Computed values

Within HSE06, Zn₅CdSe₄Te₂ in P31m ((0001) plane strained biaxially by -0.8%) is found to have a calculated smallest direct gap of 1.901 eV, an energy relative to the unstrained cell of 1.345 meV/atom and a mean in-plane stress, positive in tension of -0.915 GPa.

Sr₃Ga₃Ge₂NbO₁₄ in P321 was studied in HSE06, where its calculated smallest direct gap equals 5.283 eV.

aluminum monosulfide (AlS) in P3̄m1 was studied in rev-vdW-DF2, where its calculated smallest direct gap equals 2.285 eV.

Within PBEsol, AlYCO in R3̄m (uniaxial strain ∥ [112̄0]: -2.4%, transverse dimensions constant) is found to have a calculated smallest direct gap of 0.980 eV.

Within HSE06+D3, C20H8N2S4 in P21/c (at 2 GPa) is found to have a calculated smallest direct gap of 2.611 eV.

Within GW (G0W0@r²SCAN), Al₁₀MgO₁₆ in R3m (under uniaxial strain of -0.8% in the [11̄00] direction) is found to have a calculated smallest direct gap of 7.751 eV.

Within SOGGA11, C₁₈H₁₈Cl₂N₂O₂ in P1̄ ((010) plane strained biaxially by -3%) is found to have a calculated smallest direct gap of 3.221 eV.

Within mBEEF, Bi₂K₂RbFr₃ in P3m1 (at the lattice parameters of Cs₃RbK₂Bi₂) is found to have a calculated smallest direct gap of 0.315 eV.